Computed values

freestanding (001)-oriented Hf$_{0.5}$Zr$_{0.5}$O$_2$ thin film 3 cation layers thick, cut from the ferroelectric orthorhombic Pca2_1 phase, polar axis: c, ordering: alternate Hf/Zr planes, supercell: 1×2, O²⁻ transferred from negative to positive face: 1 per 53 Å²
functional: one-shot HSE06 on r²SCAN+rVV10 orbitals and geometries
remark: not checked against measurements; it may have no barrier to the lower form; only metastable; the k-mesh can miss a band edge
ionisation energy (polarization's positive face): 8.65 eV
ionisation energy (polarization's negative face): 7.89 eV
electron affinity (polarization's positive face): 4.10 eV
electron affinity (polarization's negative face): 3.34 eV
computed band gap (counting any surface states): 4.55 eV